Computed values

crystal	system	theory	remark	initial-state Zn 1s core-level binding energy shift relative to the Zn average in the defect-free film [eV]	initial-state zinc 1s core-electron binding energy minus that of the same atom without the defect [eV]
amorphous indium-zinc oxide (1:5 In:Zn)	Zn atom (bonded to 4 O; 3.77 Å from the defect) at an O vacancy with one H 2.7 Å away (charge -1; as H on metal; the missing O was bonded to 4 Zn; the metals nearest to the vacant site are Zn at 1.6 Å, Zn at 1.7 Å, Zn at 1.7 Å, Zn at 2.8 Å and Zn at 3.1 Å)	r²SCAN	not checked against measurements; a learned potential made the glass; metals trap two of the electrons, and in HSE06 such forms are almost never as stable as charge +1; without the cell's charged background, about 0.2 eV higher per unit of positive charge; with the core hole its sign may differ	0.30	0.11